aqueous oxidation of the Si(OH)F-Si back bond at an edge site of an H-capped Si10 cluster modelling silicon (100), by peracetic acid with HF, microsolvated by 3 additional waters, 1 M etchant with its components preassociated, oxidation via a stepwise route | ωB97M-V/C-PCM//B3LYP-D4 (remark: this method missed its lab check) | Gibbs energy of the reactant complex relative to the separated reactants (25 °C): 24.0 kJ/mol | Gibbs energy of the first intermediate relative to the separated reactants (adduct, 25 °C): 53.6 kJ/mol | Gibbs energy of the second intermediate relative to the separated reactants (adduct, 25 °C): 33.9 kJ/mol | Gibbs energy of the third transition state relative to the separated reactants (Si-O forms, Si-Si breaks, O-O breaks and 4 H transfers, 25 °C): 66.9 kJ/mol | Gibbs energy of the product complex relative to the separated reactants (25 °C): -511.3 kJ/mol
HBr-induced Al–O bond scission in Al(OH)2(H2O)-OSi(OH)3 (a cluster representing aluminum silicate) in water, reactants plus 3 explicit H2O, preformed etchant complex conc. 1 M, incoming group attaches to the metal first | ωB97M-V/C-PCM//B3LYP-D4 (remark: this method missed its lab check; includes the metal's uptake of water; the metal may hold too few waters; forms with a further bridge, which can be much lower, were left out) | Gibbs energy of the reactant complex relative to the separated reactants (25 °C): -53.7 kJ/mol
aqueous cleavage of the Ge-Si bond of Ge(OH)2-Si on an edge of a ten-atom cage cut from silicon and capped with H, as on a (100) face, with Si elsewhere (a cluster model of SiGe) by HF2⁻, 1 M etchant, 3 more waters treated explicitly, associative channel | ωB97M-V/SMD//B3LYP-D4 (remark: this method missed its lab check) | Gibbs energy of the reactant complex relative to the separated reactants (25 °C): 15.0 kJ/mol | Gibbs energy of the first transition state relative to the separated reactants (Ge-F forms, 25 °C): 45.8 kJ/mol | Gibbs energy of the first intermediate relative to the separated reactants (adduct, 25 °C): 32.1 kJ/mol | Gibbs energy of the second transition state relative to the separated reactants (Ge-Si breaks, 25 °C): 103.3 kJ/mol | Gibbs energy of the second intermediate relative to the separated reactants (with the bond broken and a new group on the center, 25 °C): 97.0 kJ/mol | Gibbs energy of the third transition state relative to the separated reactants (3 H transfers, 25 °C): 122.3 kJ/mol
neutral Ge–Si bond hydrolysis in Ge(SiH3)(OH)2–SiH3 (SiGe cluster model) in water, associative mechanism, in pure water, 4 extra water molecules treated explicitly | ωB97M-V/C-PCM//B3LYP-D4 (remark: this method missed its lab check) | Gibbs energy of the reactant complex relative to the separated reactants (25 °C): 16.6 kJ/mol | Gibbs energy of the first intermediate relative to the separated reactants (adduct, 25 °C): 94.0 kJ/mol | Gibbs energy of the second transition state relative to the separated reactants (Ge-Si breaks, 25 °C): 156.7 kJ/mol | Gibbs energy of the second intermediate relative to the separated reactants (with the bond broken and a new group on the center, 25 °C): 158.8 kJ/mol | Gibbs energy of the third transition state relative to the separated reactants (H transfer, 25 °C): 162.9 kJ/mol | Gibbs energy of the product complex relative to the separated reactants (25 °C): -11.7 kJ/mol
oxidative attack of peracetic acid on the Si–Ge bond of Si(OH)3–Ge(SiH3)3 (a cluster mimicking SiGe) in aqueous medium, 3 more waters included explicitly, 1 mol dm⁻³ etchant, oxidation proceeds stepwise | ωB97M-V/C-PCM//B3LYP-D4 (remark: this method missed its lab check) | Gibbs energy of the reactant complex relative to the separated reactants (25 °C): 21.3 kJ/mol | Gibbs energy of the first transition state relative to the separated reactants (Si-O forms and H transfer, 25 °C): 80.8 kJ/mol | Gibbs energy of the intermediate relative to the separated reactants (adduct, 25 °C): 66.0 kJ/mol | Gibbs energy of the second transition state relative to the separated reactants (Ge-O forms, Si-Ge breaks and O-O breaks, 25 °C): 77.9 kJ/mol | Gibbs energy of the product complex relative to the separated reactants (25 °C): -434.4 kJ/mol
reaction in water in which HF, acting with HCl, cleaves the Si–O bond of a Si(OH)F2-OSi(OH)3 cluster used to model SiO2, extra explicit H2O: 3, etchant: 1 mol/L, preassociated, mechanism: associative | ωB97M-V/C-PCM//B3LYP-D4 (remark: this method missed its lab check) | Gibbs energy of the reactant complex relative to the separated reactants (25 °C): 21.0 kJ/mol | Gibbs energy of the first transition state relative to the separated reactants (Si-F forms, 25 °C): 36.1 kJ/mol | Gibbs energy of the first intermediate relative to the separated reactants (adduct, 25 °C): 18.7 kJ/mol | Gibbs energy of the second transition state relative to the separated reactants (H transfer, 25 °C): 29.8 kJ/mol | Gibbs energy of the second intermediate relative to the separated reactants (adduct, 25 °C): 28.4 kJ/mol | Gibbs energy of the third transition state relative to the separated reactants (Si-O breaks, 25 °C): 32.6 kJ/mol
aqueous SiF3-CH2CH2SiH3 + HF2⁻ reaction (Si-C bond broken, SiC or SiCO cluster model), 1 M etchant, 3 more waters treated explicitly, associative channel | ωB97M-V/SMD//B3LYP-D4 (remark: this method missed its lab check) | Gibbs energy of the reactant complex relative to the separated reactants (25 °C): 28.8 kJ/mol | Gibbs energy of the first transition state relative to the separated reactants (Si-F forms, 25 °C): 29.0 kJ/mol | Gibbs energy of the first intermediate relative to the separated reactants (adduct, 25 °C): 1.5 kJ/mol | Gibbs energy of the second transition state relative to the separated reactants (Si-F forms and H transfer, 25 °C): 32.4 kJ/mol | Gibbs energy of the second intermediate relative to the separated reactants (adduct, 25 °C): 25.4 kJ/mol | Gibbs energy of the third transition state relative to the separated reactants (Si-C breaks and H transfer, 25 °C): 104.9 kJ/mol
the aqueous cleavage of the Si-O bond of Si(CH3)2(OH)-OSi(OH)3 (a cluster model of a low-k organosilicate) by F⁻ with NH4⁺, 3 further explicit waters, etchant at 1 mol/L, its parts already together, associative path | r2SCAN-D4/SMD//B3LYP-D4 (remark: this method missed its lab check) | Gibbs energy of the reactant complex relative to the separated reactants (25 °C): -4.7 kJ/mol | Gibbs energy of the first transition state relative to the separated reactants (Si-F forms, 25 °C): 65.0 kJ/mol | Gibbs energy of the intermediate relative to the separated reactants (adduct, 25 °C): 48.3 kJ/mol | Gibbs energy of the second transition state relative to the separated reactants (Si-O breaks and H transfer, 25 °C): 61.5 kJ/mol | Gibbs energy of the product complex relative to the separated reactants (25 °C): 19.0 kJ/mol